| crystal | space group | theory | result |
|---|---|---|---|
| hexagonal Ga3 Ir1 La3 Si2 | P-62m | r²SCAN | mean Bader charge (La) 1.39 e; mean Bader charge (Ir) -1.52 e; mean Bader charge (Ga) 0.01 e; mean Bader charge (Si) -1.34 e |
| cubic Ag7 Rh1 | Fm-3m | r²SCAN | interband ε2 (0.5 eV) 37; interband ε2 (0.75 eV) 29; interband ε2 (1 eV) 49; interband ε2 (1.25 eV) 32; interband ε2 (1.5 eV) 37; interband ε2 (2 eV) 20 |
| HfTiTa2B4 | Pmm2 | r²SCAN | permittivity at 633 nm (ε1) 4.1; permittivity at 633 nm (ε2) 18 |
| tetragonal C8H9F8N4NiP | P4/nmm | r²SCAN+rVV10 | field gradient Vzz (P) -0.98 ×10²¹ V/m²; field gradient's asymmetry (P) 0.00; field gradient Vzz (N) -7.35 ×10²¹ V/m²; field gradient's asymmetry (N) 0.43; quadrupole coupling size (N) 3.63 MHz; highest NQR line (N) 3.12 MHz |
| tetragonal Ga1 Mo1 Zr2 | P4/mmm | r²SCAN | mean Bader basin volume (Zr) 15.4 Å³; mean Bader basin volume (Mo) 22.6 Å³; mean Bader basin volume (Ga) 21.6 Å³ |
| tetragonal Cu2 Mn1 Sb1 | P4/mmm | r²SCAN | theoretical band gap 0.00 eV |
| hexagonal Al1 Au6 Zn1 | P-6m2 | r²SCAN | quadrupole coupling size (Al) 0.377 MHz; highest NQR line (Al) 0.113 MHz |
| monoclinic Br6 Mg1 Sr2 | P21/c | r²SCAN+rVV10 | distance to the next valence band 0.03 eV |